Computed values

[r2SCAN+rVV10] CrFe3As3 (Cc, no. 9) (remark: the magnetic order is undecided): largest atomic magnetic moment = 2.71 μ_B, saturation magnetization = 0.00 T, absolute value of the spin polarization at E_F = 0.00 %
[r2SCAN+rVV10] Ca5CAs2 (Pmc21, no. 26): largest atomic magnetic moment = 0.12 μ_B, saturation magnetization = 0.00 T